DFT results

Formula & Symmetry & System & Method & Remark & Result \\
\hline
(111)-oriented germanium in which every top surface atom carries one H atom & - & etch step (*Ge)Si(OH)3 + H2O(g) → *GeH + Si(OH)4(g) (H2O breaking the last Si-Ge back bond), 1.25 nm² surface cell & HSE06-D3(BJ)//r²SCAN+rVV10 & its k-points omit Γ, so the gap may be too wide & calculated band gap of the thin slab before the reaction step, including surface states 1.82 eV; E$_{HOMO}$ (slab, before reaction, vs. vacuum) -4.78 eV; energy of the lowest unoccupied state of the initial slab, referenced to vacuum -2.96 eV; calculated E$_{gap}$ (thin slab, incl. surface states, TS) 1.78 eV; calculated E$_{LUMO}$ − E$_{HOMO}$ of the reacted thin slab (surface states counted, any gas product removed) 1.82 eV; E$_{HOMO}$ − E$_{vac}$ of the slab (after the step, any gaseous product desorbed) -4.87 eV \\
an extra P atom in amorphous Ru37Ta37N26 & - & relaxed from the largest voids, mean over sites & RPBE on r²SCAN geometries & the same calculation in r2SCAN missed its lab check; a learned potential made the glass; single hops understate the barrier to diffusion & E$_{m}$ of the easiest single hop 1.24 eV; saddle-point solution energy of the lowest-barrier hop vs. bulk P 1.08 eV \\
amorphous In-Ga-Zn oxide (In:Ga:Zn = 5:1:6) & - & Zn atom (bonded to 4 O; 3.78 Å from the defect) at an O vacancy (charge +2; the missing O was bonded to 4 Zn; nearest metals Zn at 2.0 Å, Zn at 2.1 Å, Zn at 2.1 Å, Zn at 2.3 Å and Ga at 3.3 Å) & DFT (r2SCAN) & such values missed their lab check; a learned potential made the glass & nuclear quadrupole coupling constant C_Q of ⁶⁷Zn 20.3 MHz; quadrupolar asymmetry 0.37 \\
bare α-Al2O3(0001) & - & etch step Br2(g) → Br (on 1 Al) + Br (on 1 O), with the surface's O-Al formed (Br2 breaking its Br-Br bond), 1.37 nm² cell & RPBE//r²SCAN+rVV10 & not checked against measurements & activation barrier relative to the adsorbed reactants 0.62 eV; transition-state energy relative to the separated reactants 0.34 eV; reverse barrier (from the adsorbed state) 0.47 eV \\
amorphous InGaZnO4 & - & In atom (neighbours O at 2.09, 2.17, 2.25, 2.26 and 2.50 Å; nearest metal Zn at 3.22 Å; 2.15 Å from the defect) with the most spin in its sphere at an O vacancy with one H 4.1 Å away (charge 0; as H on metal; the missing O was bonded to 2 In, 1 Ga and 1 Zn; the metals nearest to the vacant site are In at 1.9 Å, In at 2.1 Å, Zn at 2.2 Å, Ga at 3.3 Å and Ga at 3.4 Å) & DFT (r2SCAN) & a learned potential made the glass; it may ionize in a larger cell; this form is never the stable one in HSE06 & s contribution to the local spin moment in the PAW sphere 0.115 electrons; p component of the local spin magnetization in the PAW sphere 0.075 electrons; d-projected spin population within the atomic PAW sphere 0.005 electrons \\
α-quartz GeO$_{2}$ & - & missing germanium atom (V$_{\mathrm{Ge}}$), total magnetic moment 0 μB for q = 0 and 1 μB for q = -1, metastable configuration at q = -1 & HISS & one charge is never the lowest (negative U); from an extrapolated curve; such barriers missed their lab check, and real ones can be far lower & ΔE$_{b}$ for e⁻ capture (Marcus), initial charge state 0 0.16 eV; Marcus barrier for hole capture in charge state -1 2.07 eV \\
reaction Mo((CH3)3CN)2(N(CH3)2)2* → Mo((CH3)3CN)2(CH3NCH2)(N(CH3)2)* + H* on Mo(321) precovered with 7.8 H per nm² & - & surface cell area 1.67 nm² & r²SCAN+rVV10//rev-vdW-DF2 & the same calculation in rev-vdW-DF2 missed its lab check on clean surfaces' barriers; the clean surface's value is doubtful & transition-state energy relative to that on the clean surface, both referenced to the gas phase 0.87 eV \\
Al$_{3}$Ti & I4/mmm, No. 139 & unsupported 2.88-nm-thick nanosheet with (101) faces, made, tI8 D0₂₂ lattice, 33-layer slab cut 0.87 Å above the next Al layer, Al termination top and bottom & DFT (r2SCAN) & - & DOS at E$_{F}$ 0.366 states/(eV atom) \\